PBE0-D3(BJ) predicts that gaseous Zr(N(CH3)2)3Cp has an electric dipole moment of 0.27 D, a HOMO energy of -5.50 eV, a theoretical HOMO–LUMO energy gap of 5.17 eV, a vibrational zero-point energy of 861.6 kJ mol⁻¹ and a molar entropy in the standard state at 298 K of 606 J/(mol K).

scalar-relativistic r2SCAN gives an isolated Zr⁰–I⁰ atom pair (sign convention: + for a positive I end, state: lowest found) a dipole moment function μ(R) at R = 2.4 Å of -2.39 D.

scalar-relativistic r2SCAN gives an isolated Ag⁰–Sb⁰ atom pair (sign convention: + for a positive Sb end, state: lowest found) a dipole moment function μ(R) at R = 0.35 Å of -1.70 D, a dipole moment function μ(R) at R = 0.4 Å of -1.92 D, a dipole moment function μ(R) at R = 0.45 Å of -2.22 D, a dipole moment function μ(R) at R = 0.5 Å of -2.77 D, a dipole moment function μ(R) at R = 0.6 Å of 1.45 D and a dipole moment function μ(R) at R = 0.7 Å of 1.09 D.

PBE0-D3(BJ) gives gaseous YCl2 a dipole moment of 3.05 D, a HOMO level of -5.04 eV, a theoretical HOMO-LUMO energy gap of 2.55 eV, a zero-point correction of 4.7 kJ mol⁻¹, a molar entropy under standard conditions of pressure, 298 K of 309 J/(mol K) and a strongest IR band position (harmonic) of 376 cm⁻¹.

rev-vdW-DF2 gives gaseous Ga(C14H26N3)(Me)2 (C14H26N3 has SMILES CC(C)(C)NCc1ccc(CNC(C)(C)C)[n-]1) (from the crystal with space group P-1, 2 formula units per primitive cell, hypothetical packing copied from the Al analogue) a dipole moment of 2.23 D, a mean Ga–N bond distance of 2.226 Å and a mean Ga–C bond distance of 1.979 Å.

PBE0-D3(BJ) predicts that gaseous Ge(NHtBu)4 has a dipole moment of 0.86 D, a HOMO level of -6.13 eV, a theoretical HOMO-LUMO energy gap of 5.81 eV, a zero-point correction of 1455.4 kJ mol⁻¹, a molar entropy under standard conditions of pressure, 298 K of 754 J/(mol K) and a strongest IR band position (harmonic) of 1262 cm⁻¹.

scalar-relativistic r2SCAN predicts that an isolated pair of neutral F and Bi atoms (lowest electronic state found, positive if the Bi end is positive) has a dipole moment function μ(R) at R = 1.2 Å of -2.64 D, a dipole moment function μ(R) at R = 1.3 Å of -1.86 D, a dipole moment function μ(R) at R = 1.4 Å of -1.13 D, a dipole moment function μ(R) at R = 1.5 Å of -0.43 D, a dipole moment function μ(R) at R = 1.6 Å of 0.26 D and a dipole moment function μ(R) at R = 1.8 Å of 1.59 D.

ωB97M-V without VV10//ωB97X-D3(BJ) gives gaseous W(CO)(N2) (name: carbonyl(dinitrogen)tungsten) (remark: a ground state's spin is unsure) a dipole moment of 2.60 D.

ωB97M-V without VV10//ωB97X-D3(BJ) predicts that gaseous InMePh (name: methyl(phenyl)indium) has a dipole moment of 0.10 D.

PBE0-D3(BJ) predicts that gaseous ZnCl(OPh) has a dipole moment of 0.41 D, a HOMO level of -6.47 eV, a theoretical HOMO-LUMO energy gap of 5.01 eV, a zero-point correction of 251.4 kJ mol⁻¹, a molar entropy under standard conditions of pressure, 298 K of 394 J/(mol K) and a strongest IR band position (harmonic) of 1308 cm⁻¹.

ωB97M-V without VV10//ωB97X-D3(BJ) gives gaseous Mo(EtCp)2H2 (name: bis(ethylcyclopentadienyl)dihydridomolybdenum) a dipole moment of 1.05 D.

scalar-relativistic r2SCAN predicts that an isolated pair of neutral Na and Mg atoms (lowest electronic state found, positive if the Mg end is positive) has a dipole moment function μ(R) at R = 0.8 Å of -1.32 D, a dipole moment function μ(R) at R = 0.9 Å of -1.58 D, a dipole moment function μ(R) at R = 1 Å of -1.76 D, a dipole moment function μ(R) at R = 1.1 Å of -1.92 D, a dipole moment function μ(R) at R = 1.2 Å of -2.08 D and a dipole moment function μ(R) at R = 1.3 Å of -2.22 D.

ωB97M-V without VV10//ωB97X-D3(BJ) gives gaseous MgCl(SMe) (name: chloro(methanethiolato)magnesium) a dipole moment of 1.60 D.

scalar-relativistic r2SCAN gives an isolated pair of neutral Nb and Cs atoms (lowest electronic state found, positive if the Cs end is positive) a dipole moment function μ(R) at R = 0.35 Å of -3.95 D, a dipole moment function μ(R) at R = 0.4 Å of -4.63 D, a dipole moment function μ(R) at R = 0.45 Å of -3.39 D, a dipole moment function μ(R) at R = 0.5 Å of -2.77 D, a dipole moment function μ(R) at R = 0.6 Å of -2.36 D and a dipole moment function μ(R) at R = 0.7 Å of -0.36 D.

rev-vdW-DF2 predicts that gaseous Al2(tBu)4(N2H4)(N2H2) (from the crystal with space group C2/c, 2 formula units per primitive cell) has a dipole moment of 3.72 D, a mean Al–N bond distance of 1.969 Å and a mean Al–C bond distance of 2.017 Å.

scalar-relativistic r2SCAN predicts that an isolated Cl⁰–Hf⁰ atom pair (sign convention: + for a positive Hf end, state: lowest found) has a dipole moment function μ(R) at R = 0.3 Å of -0.26 D, a dipole moment function μ(R) at R = 0.35 Å of -0.94 D, a dipole moment function μ(R) at R = 0.4 Å of -4.13 D, a dipole moment function μ(R) at R = 0.45 Å of -1.90 D, a dipole moment function μ(R) at R = 0.5 Å of -1.66 D and a dipole moment function μ(R) at R = 0.6 Å of -1.42 D.

scalar-relativistic r2SCAN predicts that an isolated Kr⁰–Cd⁰ atom pair (sign convention: + for a positive Cd end, state: lowest found) has a dipole moment function μ(R) at R = 1.3 Å of -3.97 D, a dipole moment function μ(R) at R = 1.4 Å of -4.27 D, a dipole moment function μ(R) at R = 1.5 Å of -4.50 D, a dipole moment function μ(R) at R = 1.6 Å of -4.63 D, a dipole moment function μ(R) at R = 1.8 Å of -4.59 D and a dipole moment function μ(R) at R = 2 Å of -4.22 D.

ωB97M-V without VV10//ωB97X-D3(BJ) gives gaseous Ge(O)Me (name: methyloxogermanium) a dipole moment of 4.25 D.

ωB97M-V without VV10//ωB97X-D3(BJ) gives gaseous Sn(O)H (name: hydridooxotin) a dipole moment of 2.93 D.

ωB97M-V without VV10//ωB97X-D3(BJ) gives gaseous MoO2Cl2(OH2) (name: aquadichlorodioxomolybdenum) a dipole moment of 4.18 D.

ωB97M-V without VV10//ωB97X-D3(BJ) predicts that gaseous InCl2(OH) (name: dichloro(hydroxo)indium) has a dipole moment of 1.30 D.

scalar-relativistic r2SCAN gives an isolated pair of neutral N and Xe atoms (lowest electronic state found, positive if the Xe end is positive) a dipole moment function μ(R) at R = 0.5 Å of 2.88 D, a dipole moment function μ(R) at R = 0.6 Å of 0.86 D, a dipole moment function μ(R) at R = 0.7 Å of -3.34 D, a dipole moment function μ(R) at R = 0.8 Å of -2.27 D, a dipole moment function μ(R) at R = 0.9 Å of -1.86 D and a dipole moment function μ(R) at R = 1 Å of 0.54 D.

rev-vdW-DF2 gives gaseous BiCl3 (from the crystal with space group Pnma) (remark: the crystal's bond lengths may be wrong, to judge by measurements) a dipole moment of 3.76 D, a lowest harmonic vibrational frequency of 95 cm⁻¹ and a mean Bi–Cl bond distance of 2.453 Å.

PBE0-D3(BJ) gives gaseous RhCp(CO)(PEt3) a dipole moment of 3.94 D, a HOMO level of -5.11 eV, a theoretical HOMO-LUMO energy gap of 4.74 eV, a zero-point correction of 771.8 kJ mol⁻¹, a molar entropy under standard conditions of pressure, 298 K of 579 J/(mol K) and a strongest IR band position (harmonic) of 2037 cm⁻¹.